5-layer stack of WSe2 in AbA BcB AbA BcB CaC stacking, registry given bottom first, anions in caps; HSE06 on r2SCAN+rVV10 geometries (remark: not checked against measurements); CBM energy at 0.56 of the distance from Γ to K, referenced to the top-surface vacuum level: -3.657 eV; layer-resolved CBM weight (layer 1, numbered bottom to top): 10 %; layer-resolved CBM weight (layer 2, numbered bottom to top): 24 %; layer-resolved CBM weight (layer 3, numbered bottom to top): 38 %; layer-resolved CBM weight (layer 4, numbered bottom to top): 21 %; layer-resolved CBM weight (layer 5, numbered bottom to top): 5 %
5-layer stack of MoS2 in AbA BcB CaC AcA CaC stacking, registry given bottom first, anions in caps; r2SCAN+rVV10 (remark: not checked against measurements); E_C(K) − E_vac,top: -4.495 eV; layer-resolved CBM weight (layer 1, numbered bottom to top): 100 %; layer-resolved CBM weight (layer 2, numbered bottom to top): 0.00 %; layer-resolved CBM weight (layer 3, numbered bottom to top): 0.00 %; layer-resolved CBM weight (layer 4, numbered bottom to top): 0.00 %; layer-resolved CBM weight (layer 5, numbered bottom to top): 0.00 %
5-layer stack of WS2 in AbA CaC AbA BaB AbA stacking, registry given bottom first, anions in caps; rev-vdW-DF2 with spin-orbit coupling (remark: not checked against measurements); CBM energy at 0.53 of the distance from Γ to K, referenced to the top-surface vacuum level: -4.405 eV; layer-resolved CBM weight (layer 1, numbered bottom to top): 14 %; layer-resolved CBM weight (layer 2, numbered bottom to top): 44 %; layer-resolved CBM weight (layer 3, numbered bottom to top): 30 %; layer-resolved CBM weight (layer 4, numbered bottom to top): 8 %; layer-resolved CBM weight (layer 5, numbered bottom to top): 4 %
5-layer stack of BN in Ab Ca Ac Cb Bc stacking, registry given bottom first, anions in caps; HSE06 on r2SCAN+rVV10 geometries (remark: not checked against measurements); vacuum-aligned CBM at M (top-side vacuum reference): -0.976 eV; layer-resolved CBM weight (layer 1, numbered bottom to top): 2 %; layer-resolved CBM weight (layer 2, numbered bottom to top): 9 %; layer-resolved CBM weight (layer 3, numbered bottom to top): 26 %; layer-resolved CBM weight (layer 4, numbered bottom to top): 40 %; layer-resolved CBM weight (layer 5, numbered bottom to top): 24 %
AbA CaC AbA CaC AbA stacking polytype of 5-layer MoSe2, registry given bottom first, anions in caps; rev-vdW-DF2 with spin-orbit coupling (remark: not checked against measurements); CBM energy at 0.56 of the distance from Γ to K, referenced to the top-surface vacuum level: -4.345 eV; layer-resolved CBM weight (layer 1, numbered bottom to top): 8 %; layer-resolved CBM weight (layer 2, numbered bottom to top): 28 %; layer-resolved CBM weight (layer 3, numbered bottom to top): 28 %; layer-resolved CBM weight (layer 4, numbered bottom to top): 28 %; layer-resolved CBM weight (layer 5, numbered bottom to top): 8 %